Simulation summary

Formula	Symmetry	System	Method	Remark	Result
hafnium dioxide	Pca2_1	Hf-site Y adjacent to O-site C, charge -1, at a 4-fold site of O, C1 symmetry, atom: the defect's C, with 1 O, 3 Hf and 1 Y as neighbours	DFT-r2SCAN	-	on-site force constant (stiffest axis, with all other atoms held) 29.9 eV/Å²; on-site force constant (middle axis, with all other atoms held) 14.6 eV/Å²; on-site force constant (softest axis, with all other atoms held) 13.2 eV/Å²
4H-silicon carbide	P6_3mc	Si-site vanadium adjacent to a C-on-Si antisite, 4H polytype, charge 0, C1 symmetry, atom: the defect's C, with 4 C as neighbours	DFT-r2SCAN	-	on-site force constant (stiffest axis, with all other atoms held) 23.2 eV/Å²; on-site force constant (middle axis, with all other atoms held) 21.0 eV/Å²; on-site force constant (softest axis, with all other atoms held) 20.4 eV/Å²
aluminum arsenide	-	H at an interstitial site adjacent to a missing Al atom, charge -2, C3v symmetry, atom: the defect's H, with 1 As as neighbours	DFT-r2SCAN	-	on-site force constant (stiffest axis, with all other atoms held) 17.2 eV/Å²; on-site force constant (middle axis, with all other atoms held) 0.99 eV/Å²; on-site force constant (softest axis, with all other atoms held) 0.98 eV/Å²; harmonic zero-point energy with H less that with D 57 meV
gallium(III) arsenide	-	missing As atom adjacent to Ga-site Be, charge 0, Cs symmetry, atom: the defect's Be, with 3 As as neighbours	DFT-r2SCAN	-	on-site force constant (stiffest axis, with all other atoms held) 9.70 eV/Å²; on-site force constant (middle axis, with all other atoms held) 9.65 eV/Å²; on-site force constant (softest axis, with all other atoms held) 2.80 eV/Å²
aluminum nitride	-	H at an interstitial site adjacent to Al-site Li, charge +1, Cs symmetry, atom: the defect's H, with 1 N and 1 Li as neighbours	DFT-r2SCAN	the ground state's spin is unsure	on-site force constant (stiffest axis, with all other atoms held) 42.1 eV/Å²; on-site force constant (middle axis, with all other atoms held) 2.05 eV/Å²; on-site force constant (softest axis, with all other atoms held) 1.99 eV/Å²; harmonic zero-point energy with H less that with D 85 meV
gallium(III) phosphide	-	P-site N adjacent to Ga-site Cd, charge -1, C3v symmetry, atom: the defect's N, with 3 Ga and 1 Cd as neighbours	DFT-r2SCAN	-	on-site force constant (stiffest axis, with all other atoms held) 14.2 eV/Å²; on-site force constant (middle axis, with all other atoms held) 14.2 eV/Å²; on-site force constant (softest axis, with all other atoms held) 9.23 eV/Å²
bixbyite indium sesquioxide	-	O self-interstitial, charge -2, C3 symmetry, atom: the defect's O, with 4 In and 6 O as neighbours	DFT-r2SCAN	-	on-site force constant (stiffest axis, with all other atoms held) 17.4 eV/Å²; on-site force constant (middle axis, with all other atoms held) 17.3 eV/Å²; on-site force constant (softest axis, with all other atoms held) 10.3 eV/Å²
cubic boron nitride	-	N-site O adjacent to B-site C, charge +1, C3v symmetry, atom: the defect's O, with 3 B as neighbours	DFT-r2SCAN	-	on-site force constant (stiffest axis, with all other atoms held) 29.1 eV/Å²; on-site force constant (middle axis, with all other atoms held) 28.6 eV/Å²; on-site force constant (softest axis, with all other atoms held) 23.3 eV/Å²
gallium(III) nitride	-	Ga-site Si adjacent to Ga-site Al, charge +1, Cs symmetry, atom: the defect's Al, with 4 N as neighbours	DFT-r2SCAN	further local modes may be missing	on-site force constant (stiffest axis, with all other atoms held) 22.6 eV/Å²; on-site force constant (middle axis, with all other atoms held) 21.0 eV/Å²; on-site force constant (softest axis, with all other atoms held) 18.5 eV/Å²
MgO	Fm-3m	B on Mg's site next to Ga on Mg's site, charge 0, Cs symmetry, atom: the defect's B, with 2 O and 1 Ga as neighbours	DFT-r2SCAN	-	on-site force constant (stiffest axis, with all other atoms held) 43.9 eV/Å²; on-site force constant (middle axis, with all other atoms held) 32.1 eV/Å²; on-site force constant (softest axis, with all other atoms held) 12.2 eV/Å²
zinc-blende ZnS	-	H at an interstitial site adjacent to Zn-site Ag, charge 0, C3v symmetry, atom: the defect's H, with 1 S and 1 Ag as neighbours	DFT-r2SCAN	-	on-site force constant (stiffest axis, with all other atoms held) 19.6 eV/Å²; on-site force constant (middle axis, with all other atoms held) 0.94 eV/Å²; on-site force constant (softest axis, with all other atoms held) 0.93 eV/Å²; harmonic zero-point energy with H less that with D 59 meV
indium(III) phosphide	-	P-on-In antisite adjacent to In-site Mg, charge 0, C1 symmetry, atom: the defect's Mg, with 4 P as neighbours	DFT-r2SCAN	further local modes may be missing	on-site force constant (stiffest axis, with all other atoms held) 7.21 eV/Å²; on-site force constant (middle axis, with all other atoms held) 6.29 eV/Å²; on-site force constant (softest axis, with all other atoms held) 5.10 eV/Å²